Computed values

PBEsol gives a single V adatom on Pt(100) (remark: the same calculation in r2SCAN+rVV10 missed its lab check on metal adatoms; functionals disagree on its spin) an adsorption energy from the free atom (negative if bound) of -6.977 eV. r2SCAN+rVV10 gives one Mo atom adsorbed on two W monolayers grown pseudomorphically on Ru(0001) (remark: this method missed its lab check on metal adatoms; probably depends on the cell's size; the added element's arrangement is assumed) an adsorption energy from the free atom (negative if bound) of -4.999 eV. PBEsol gives Co/Cu(111) (single adatom, 3% biaxial compression) (remark: the same calculation in r2SCAN+rVV10 missed its lab check on metal adatoms) an adsorption energy from the free atom (negative if bound) of -3.294 eV. RPBE gives a single H adatom on Mo(211) (remark: not checked against measurements) an adsorption energy from the free atom (negative if bound) of -2.977 eV. rev-vdW-DF2 predicts that an isolated In atom adsorbed on a bare, distorted cubic TaN(100) slab (remark: the same calculation in r2SCAN+rVV10 missed its lab check on metal adatoms; a soft, vacancy-free slab, unlike the real crystal) has an adsorption energy from the free atom (negative if bound) of -2.285 eV. PBEsol predicts that a lone Co atom adsorbed on Al(111) with both in-plane lattice constants expanded by 3% (remark: the same calculation in r2SCAN+rVV10 missed its lab check on metal adatoms; the adatom is metastable, as it's lower once it enters or rearranges the surface; it's partly embedded in the top layer) has an adsorption energy from the free atom (negative if bound) of -4.871 eV. rev-vdW-DF2 predicts that a single S adatom on bare InP(110) (remark: not checked against measurements; probably depends on the cell's size) has an adsorption energy from the free atom (negative if bound) of -3.354 eV. r2SCAN+rVV10 gives one manganese atom adsorbed on a 1T-phase PtSe2 monolayer (remark: this method missed its lab check on metal adatoms; the adatom is only metastable, as it can enter the surface; the adatom is metastable, as it's lower once it enters or rearranges the surface) an adsorption energy from the free atom (negative if bound) of -2.073 eV.